According to r2SCAN, NaHf5Zr4Al6C12Bi2 (space group P-3m1) has a net moment of 0.00 μB per atom.
At the r2SCAN level, Ti4Cd4B7 (space group P-3m1) shows a net moment of 0.00 μB per atom.
According to r2SCAN, AlHf6Ge13O38(AsO4) (space group P1) has a net moment of 0.00 μB per atom.
According to HSE06+D3, AgRe8Te8Se8Cl31 (space group P1) has a net moment of 0.00 μB per atom.
At the r2SCAN level, PrPdSb (space group P63/mmc) (remark: 4f moments left out) shows a net moment of 0.00 μB per atom.
At the r2SCAN level, CsKHf4Sb4ON (space group P4/mmm) shows a net moment of 0.00 μB per atom.
According to r2SCAN+rVV10, Mg7AlSbTe7 (space group Pmm2) has a net moment of 0.00 μB per atom.
At the r2SCAN level, Ni6SnSb (space group P-6m2) shows a net moment of 0.00 μB per atom.
According to HSE06, Rb5Ti4O6F9 (space group C2/m) has a net moment of 0.00 μB per atom.
At the r2SCAN+rVV10 level, BaLaYSnOS (space group Cmcm) (remark: the magnetic order is undecided) shows a net moment of 0.08 μB per atom.
At the r2SCAN level, LuTi8O6 (space group P2/m) shows a net moment of 0.00 μB per atom.
At the r2SCAN+rVV10 level, Cu3Mg2VO6 (space group C2/m) shows a net moment of 0.00 μB per atom.